Computed values

lithium copper antimonide LiCuSb (#216) by r²SCAN -> minimum plasma frequency over polarization directions 6.67 eV, planar-surface α$_s$ 27 %, plasmonic figure of merit −ε′/ε″ at 555 nm 2.74, reflectance R at λ = 555 nm 74 %, visible light transmission (VLT) at 10 nm film thickness 83 %, polarised reflectance contrast ΔR at 555 nm 0 points